Within HSE06, monoclinic GaAl<sub>2</sub>N<sub>2</sub>P (Cm, no. 8) (remark: doubtful: it includes the strain energy of another functional's geometry) is found to have a heat of formation of -0.82 eV atom⁻¹. BaSrTiSe4 (P21/m) was studied in PBEsol, where its heat of formation equals -1.66 eV atom⁻¹. Within HSE06, Hf2TiRh9 (P-3m1) is found to have a heat of formation of -0.87 eV atom⁻¹. Within r2SCAN, rhombohedral BaPt<sub>4</sub>O<sub>8</sub> (R-3m, no. 166) is found to have a heat of formation of -0.83 eV atom⁻¹. CsKSb2O4 (C2) was studied in r²SCAN+D3(BJ) (remark: doubtful: it includes the strain energy of another functional's geometry), where its heat of formation equals -1.65 eV atom⁻¹. tetragonal Sc<sub>4</sub>IrPd<sub>3</sub> (P4/mmm, no. 123) was studied in PBEsol+SOC (remark: doubtful: it includes the strain energy of another functional's geometry), where its heat of formation equals -0.92 eV atom⁻¹. orthorhombic HfNb<sub>3</sub>CN<sub>3</sub> (Amm2, no. 38) was studied in r²SCAN+SOC (remark: doubtful: it includes the strain energy of another functional's geometry), where its heat of formation equals -1.24 eV atom⁻¹. Within r2SCAN, orthorhombic ZrTa<sub>2</sub>C<sub>2</sub> (Immm, no. 71) is found to have a heat of formation of -0.82 eV atom⁻¹. tetragonal BeCd<sub>3</sub>S<sub>4</sub> (I-42m, no. 121) was studied in N12, where its heat of formation equals -0.62 eV atom⁻¹. In5Ga2P5As2 (R3m) was studied in PBEsol, where its heat of formation equals -0.23 eV atom⁻¹. monoclinic Be<sub>5</sub>NbO<sub>6</sub> (C2/m, no. 12) was studied in SevenNet-l3i5 (machine-learned potential), where its heat of formation equals -1.85 eV atom⁻¹. Within r²SCAN+rVV10, BaSn2F6 (Immm) is found to have a heat of formation of -2.94 eV atom⁻¹. Within PET-OMat-S (machine-learned potential), HfTiVN3 (Imm2) is found to have a heat of formation of -1.52 eV atom⁻¹. CaAu2Te2 (P-3m1) was studied in rev-vdW-DF2, where its heat of formation equals -0.58 eV atom⁻¹. monoclinic Ag<sub>10</sub>InSn (C2/m, no. 12) was studied in PET-OMat-S (machine-learned potential), where its heat of formation equals -0.03 eV atom⁻¹. Within PET-MAD-S 1.6 (machine-learned potential), hexagonal NbVN<sub>2</sub> (P-6, no. 174) is found to have a heat of formation of -1.33 eV atom⁻¹.